Q: What does r2SCAN with HSE06's shift give for glassy Te-Si-Ge (22 at.% Si and 19 at.% Ge, balance Te) (remark: a learned potential made the glass; this method failed a lab check: Tauc gap, between like materials)?
A: The calculated Tauc gap is 0.818 eV.

Q: What does r2SCAN with HSE06's shift give for glassy hafnium zirconium zinc oxide (Hf0.67Zr0.25Zn0.08O1.92) (remark: a learned potential made the glass)?
A: The calculated Tauc gap is 5.239 eV and the refractive index at 633 nm is 2.108.

Task: estimate the r2SCAN with HSE06's shift result for glassy Te-Si-As (22 at.% Si and 8 at.% As, balance Te) (remark: a learned potential made the glass; this method failed a lab check: Tauc gap, between like materials).
Answer: calculated Tauc gap 0.825 eV

Q: What does r2SCAN with HSE06's shift give for glassy niobium zirconium tellurium oxide (Nb0.25Zr0.23Te0.52O2.125) (remark: a learned potential made the glass)?
A: The calculated Tauc gap is 3.786 eV and the refractive index at 633 nm is 2.158.

Task: estimate the r2SCAN with HSE06's shift result for glassy HZO (Zr:Hf = 83:17) (remark: a learned potential made the glass).
Answer: calculated Tauc gap 5.169 eV and refractive index at 633 nm 2.175

Q: What does r2SCAN with HSE06's shift give for glassy GeSe (remark: a learned potential made the glass; this method failed a lab check: Tauc gap, between like materials)?
A: The calculated Tauc gap is 0.841 eV.

Task: estimate the r2SCAN with HSE06's shift result for glassy tantalum zirconium lanthanum oxide (Ta0.63Zr0.26La0.11O2.26) (remark: a learned potential made the glass).
Answer: calculated Tauc gap 4.742 eV and refractive index at 633 nm 2.161

Q: What does r2SCAN with HSE06's shift give for amorphous Hf79Ti12Zr9 oxide (remark: a learned potential made the glass)?
A: The calculated Tauc gap is 4.363 eV and the refractive index at 633 nm is 2.162.

Task: estimate the r2SCAN with HSE06's shift result for glassy As-Se-Te (34 at.% Se and 16 at.% Te, balance As) (remark: a learned potential made the glass; this method failed a lab check: Tauc gap, between like materials).
Answer: calculated Tauc gap 1.151 eV

Task: estimate the r2SCAN with HSE06's shift result for amorphous Al79Sr21 oxide (remark: a learned potential made the glass).
Answer: calculated Tauc gap 5.250 eV and refractive index at 633 nm 1.666

Task: estimate the r2SCAN with HSE06's shift result for glassy silicon zinc oxide (Si0.68Zn0.32O1.68) (remark: a learned potential made the glass).
Answer: calculated Tauc gap 4.734 eV and refractive index at 633 nm 1.568

Q: What does r2SCAN with HSE06's shift give for glassy Ge-Se-S-Sb (31 at.% Se, 12 at.% S and 9 at.% Sb, balance Ge) (remark: a learned potential made the glass; this method failed a lab check: Tauc gap, between like materials)?
A: The calculated Tauc gap is 0.719 eV.